Simulation summary

crystal & functional & result \\
\hline
CaS(100) covered by Hf$_{2}$Si(211), coincidence cell 2 & r2SCAN+rVV10 & shortest nearest-neighbour distance across the interface 2.61 Å; potential step due to the interface dipole 1.91 eV \\
hexagonal GaN(11$\bar{2}$0) covered by CuSe$_{2}$(010) & r2SCAN+rVV10 & shortest nearest-neighbour distance across the interface 1.90 Å; potential step due to the interface dipole 0.0236 eV \\
P63/mmc Lu(10-10) on Fm-3m CaO(100) & r2SCAN+rVV10 & shortest nearest-neighbour distance across the interface 2.18 Å; potential step due to the interface dipole 2.89 eV \\
KF(100) covered by Ho(10$\bar{1}$0) & r2SCAN+rVV10 & shortest nearest-neighbour distance across the interface 2.25 Å; potential step due to the interface dipole 3.47 eV \\
AlGaN$_{2}$(100) [wurtzite (11-20)] covered by Ta$_{2}$GaC(0001) & r2SCAN+rVV10 & shortest nearest-neighbour distance across the interface 2.15 Å; potential step due to the interface dipole 1.07 eV \\
SrSnO$_{3}$(010) covered by TiSi$_{2}$(001) [Fddd] & r2SCAN+rVV10 & shortest nearest-neighbour distance across the interface 1.71 Å; potential step due to the interface dipole 0.149 eV \\
trigonal SiO$_{2}$(10$\bar{1}$0) covered by NiS(02$\bar{2}$1), coincidence cell 3 & r2SCAN+rVV10 & shortest nearest-neighbour distance across the interface 1.85 Å \\
SrO(100) covered by RuAl(100) & r2SCAN+rVV10 & shortest nearest-neighbour distance across the interface 2.24 Å; potential step due to the interface dipole 2.96 eV \\
cubic ZnS(111)A covered by TaO$_{2}$(100), coincidence cell 2 & r2SCAN+rVV10 & shortest nearest-neighbour distance across the interface 1.99 Å; potential step due to the interface dipole 0.0979 eV \\
Fm-3m Au(110) on Fm-3m Na2Te(110), fit 4 & r2SCAN+rVV10 & shortest nearest-neighbour distance across the interface 2.80 Å; potential step due to the interface dipole 1.67 eV \\
Si(100) covered by NaBr(100) & r2SCAN+rVV10 & shortest nearest-neighbour distance across the interface 2.49 Å; potential step due to the interface dipole -1.32 eV \\
Li$_{3}$Sb(110) covered by Ti(0001), coincidence cell 4 & r2SCAN+rVV10 & shortest nearest-neighbour distance across the interface 2.74 Å; potential step due to the interface dipole 1.25 eV \\
NaCl(100) covered by Mo$_{2}$B(001) & r2SCAN+rVV10 & shortest nearest-neighbour distance across the interface 2.81 Å; potential step due to the interface dipole 2.06 eV \\
MgO(100) covered by FePd(001) & r2SCAN+rVV10 & shortest nearest-neighbour distance across the interface 2.53 Å; potential step due to the interface dipole 1.35 eV \\
AlGaN$_{2}$(110) [wurtzite (10-10)] covered by hexagonal La(0001), coincidence cell 2 & r2SCAN+rVV10 & shortest nearest-neighbour distance across the interface 2.46 Å; potential step due to the interface dipole -0.581 eV \\
CaS(100) covered by Ti(10$\bar{1}$0) & r2SCAN+rVV10 & shortest nearest-neighbour distance across the interface 2.49 Å; potential step due to the interface dipole 1.69 eV \\
Na$_{2}$Te(111) covered by Ni$_{3}$B(010) & r2SCAN+rVV10 & shortest nearest-neighbour distance across the interface 2.55 Å; potential step due to the interface dipole 2.23 eV \\
AlSb(110) covered by PrPt$_{2}$(110) & r2SCAN+rVV10 & shortest nearest-neighbour distance across the interface 2.36 Å; potential step due to the interface dipole -1.34 eV \\
Ca$_{3}$GeO(110) covered by ZrTe(11$\bar{2}$0) & r2SCAN+rVV10 & shortest nearest-neighbour distance across the interface 1.97 Å; potential step due to the interface dipole 0.498 eV \\
NaCl(110) covered by Rh$_{2}$P(110), coincidence cell 3 & r2SCAN+rVV10 & shortest nearest-neighbour distance across the interface 2.62 Å; potential step due to the interface dipole 1.53 eV \\
monoclinic Ga$_{2}$O$_{3}$(100) covered by Sn(100) & r2SCAN+rVV10 & shortest nearest-neighbour distance across the interface 3.01 Å; potential step due to the interface dipole -0.101 eV \\
MgO(100) covered by FeCo(110) & r2SCAN+rVV10 & shortest nearest-neighbour distance across the interface 2.16 Å; potential step due to the interface dipole 2.16 eV \\
BaSnO$_{3}$(100) covered by TiAl(001), coincidence cell 3 & r2SCAN+rVV10 & shortest nearest-neighbour distance across the interface 2.02 Å; potential step due to the interface dipole 1.08 eV \\
P63/mmc Co(0001) on F-43m GaP(111)B & r2SCAN+rVV10 & shortest nearest-neighbour distance across the interface 2.18 Å; potential step due to the interface dipole -0.726 eV \\
CdF$_{2}$(110) covered by TaAs(103), coincidence cell 3 & r2SCAN+rVV10 & shortest nearest-neighbour distance across the interface 2.03 Å; potential step due to the interface dipole 0.949 eV \\
NaBr(100) covered by HoTe(100), coincidence cell 2 & r2SCAN+rVV10 & shortest nearest-neighbour distance across the interface 3.54 Å; potential step due to the interface dipole 0.0361 eV \\
NaBr(100) covered by ScSb(100) & r2SCAN+rVV10 & shortest nearest-neighbour distance across the interface 3.02 Å; potential step due to the interface dipole 1.55 eV \\
Fm-3m Al(110) on Fd-3m ZnGa2O4(110), fit 3 & r2SCAN+rVV10 & shortest nearest-neighbour distance across the interface 1.83 Å; potential step due to the interface dipole 0.137 eV \\
ZnAl$_{2}$O$_{4}$(100) covered by CaSe(100) & r2SCAN+rVV10 & shortest nearest-neighbour distance across the interface 2.16 Å; potential step due to the interface dipole -1.68 eV \\
BaO(100) covered by Rh$_{2}$P(100) & r2SCAN+rVV10 & shortest nearest-neighbour distance across the interface 1.70 Å; potential step due to the interface dipole 3.96 eV \\